Calculated properties

compound	system	functional	bond length from La to the ligand's carboxyl O [Å]	shortest bond length from La to water [Å]	longest bond length from La to water [Å]
aqueous species La(C<sub>2</sub>H<sub>4</sub>NO<sub>2</sub>)(H<sub>2</sub>O)<sub>8</sub>²⁺	tricapped trigonal prismatic, singlet, ligand bound by 1 carboxyl O; ligand, in any protonation state: glycinate	B3LYP-D4/C-PCM with no outer waters	2.643	2.599	2.709